At the r2SCAN level, Zn2B2O5 (P-1) shows a nearest neighbours (B–O) of 1.35 Å and a nearest neighbours (Zn–O) of 1.96 Å.

According to r2SCAN, Au$_{12}$Pd$_{3}$V (P4/mmm) has a nearest neighbours (Au–Au) of 2.87 Å, a nearest neighbours (Pd–Au) of 2.87 Å and a nearest neighbours (V–Au) of 2.87 Å.

According to r2SCAN+rVV10, C$_{8}$H$_{5}$F (P2$_{1}$) has a nearest neighbours (C–H) of 1.07 Å, a nearest neighbours (C–C) of 1.21 Å and a nearest neighbours (C–F) of 1.35 Å.

At the r2SCAN+rVV10 level, La10Bi3Te3 (P-62m) shows a nearest neighbours (La–Te) of 3.24 Å, a nearest neighbours (La–Bi) of 3.26 Å and a nearest neighbours (La–La) of 3.27 Å.

At the r2SCAN+U level, Cr2AsO6 (P42/mnm) shows a nearest neighbours (As–O) of 1.83 Å and a nearest neighbours (Cr–O) of 1.93 Å.

According to r2SCAN+rVV10, BN$_{2}$S$_{2}$OF$_{7}$ (P2$_{1}$/m) has a nearest neighbours (B–F) of 1.38 Å, a nearest neighbours (S–O) of 1.40 Å, a nearest neighbours (N–S) of 1.41 Å and a nearest neighbours (S–F) of 1.52 Å.

At the r2SCAN level, AuNi$_{4}$Dy (F$\bar{4}$3m) shows a nearest neighbours (Ni–Ni) of 2.42 Å, a nearest neighbours (Ni–Au) of 2.86 Å and a nearest neighbours (Dy–Ni) of 2.87 Å.

At the r2SCAN level, LiUO$_{6}$P (P$\bar{1}$) shows a nearest neighbours (P–O) of 1.53 Å, a nearest neighbours (U–O) of 1.80 Å and a nearest neighbours (Li–O) of 1.96 Å.